DFT results

Task: estimate the PBEsol on HSE06 geometries result for an In vacancy (VIn) in cubic In₂O₃ (q = -2, S = 1/2, 6-fold coordinated In site with a mean O–In distance of 2.19 Å, approximate C1 symmetry) (remark: this charge is never the stable one).
Answer: net unpaired spin on all indium atoms combined -0.02 electrons and net unpaired spin on all oxygen atoms combined 1.02 electrons

Task: estimate the DFT-HSE06 result for a defect pair of a Zn vacancy and Zn-site In (VZn–InZn) in wurtzite ZnO (charge state 0, total spin 1/2, approximate point group C1).
Answer: net unpaired spin on all indium atoms combined 0.00 electrons, net unpaired spin on all oxygen atoms combined 0.98 electrons and net unpaired spin on all zinc atoms combined 0.02 electrons